First-principles data

nitrogen dangling bond with two N–Si back bonds near the interface between SiO₂ and Si₃N₄, 6.6 Å from interface 2 on the amorphous Si₃N₄ side | r²SCAN (remark: one site in one model; the glass itself may hold the carrier; the same calculation in HSE06 missed its lab check) | thermodynamic charge-state transition energy (+1/0) measured from the valence band top of amorphous Si₃N₄ 0.24 eV | thermodynamic charge-state transition energy (0/-1) measured from the valence band top of amorphous Si₃N₄ 0.95 eV